DFT results

formula & space group & system & theory & largest Ru–ligand distance in the first coordination shell [Å] & strain perpendicular to the (010) plane [%] \\
\hline
RuCo$_{2}$NiSi$_{8}$ & C2/m, no. 12 & +1% biaxial strain in the (010) plane & DFT (PBE) & 2.475 & -1.125 \\